First-principles data

Task: estimate the r2SCAN+D3(BJ) result for Pt$_2$S$_2$SeTe (space group C2/m, No. 12) (+0.5% uniaxial strain along [010]).
Answer: atomic volume 21.7 Å³/atom

Task: estimate the WC result for Sr2ScTaO6 (space group P4/mmm).
Answer: electron band mass 0.42 m₀

Q: What does MACE-MPA-0 (machine-learned potential) give for AuInSe$_2$ (space group P3m1, No. 156)?
A: The softest optical mode frequency at q = 0 (negative if unstable) is 23.73 1/cm.

Q: What does optB86b-vdW give for LaScAlBiO$_6$ (space group Pm, No. 6)?
A: The electron band mass is 1.01 m₀.

Q: What does PBEsol give for HfZr2TiO8 (space group I-42m) (-2% biaxial strain in the (110) plane)?
A: The softest optical mode frequency at q = 0 (negative if unstable) is 74.94 1/cm.

Task: estimate the PBE+D3(BJ) result for ordered InSe$_{0.5}$S$_{0.5}$ (space group P6$_3$mc, No. 186) (remark: without LO-TO splitting).
Answer: ω$_{max}$(Γ) 272 1/cm

Experiment gives unstrained Pt5InAs (tetragonal, P4/mmm) a = 3.997, c = 7.055 Å.
Task: estimate the PBE result for Pt$_5$InAs (space group P4/mmm, No. 123) (+3% biaxial strain in the (100) plane).
Answer: length of lattice vector c 7.369 Å, calculated density 16.10 g/cm³, average nearest-neighbor distance ⟨d$_{NN}$⟩ 2.643 Å, min. As–1NN distance 2.520 Å, longest As–neighbour distance in the first coordination sphere 2.611 Å and out-of-plane strain normal to (100) -3.899 %

Task: estimate the LDA result for K2NiF4-type K$_2$MnF$_4$.
Answer: total magnetic moment per atom 0.71 μ_B/atom

Q: What does r2SCAN give for ordered Si$_{0.5}$Ge$_{0.5}$O$_2$ (space group Pnc2, No. 30)?
A: The calculated lowest direct bandgap is 4.199 eV.

Task: estimate the LDA result for MoCl$_6$ (space group Im$\bar{3}$m, No. 229).
Answer: atomic volume 31.1 Å³/atom

Task: estimate the PBEsol result for Pb$_4$TiRuTa$_2$O$_{12}$ (space group I4/mmm, No. 139).
Answer: DOS within ~0.4 eV of E$_F$ 0.092 states/eV per atom

Q: What does r2SCAN give for zinc-blende Si$_{0.5}$Ge$_{0.5}$ (space group F$\bar{4}$3m, No. 216)?
A: The atomic volume is 21.4 Å³/atom.